Formula  Symmetry  Method  Computed minimum direct band gap [eV]
orthorhombic LiZnF3  Pnma, #62  PBE0@PBE  7.512